According to r2SCAN+rVV10, a surface In atom (bonded to 6 O; 1.0 Å below the adsorbate-free surface's top heavy atom) beside reacted WF6 (split into F5W (on In and O) and F (on In)) on uncovered (111) face of In2O3 in its bixbyite form (adsorbate coverage of 0.56 per nm²) (remark: other products may be lower) has a distance from In to its nearest bonded O neighbour of 2.09 angstrom and a maximum bond distance r_max(In–O) of 2.31 angstrom.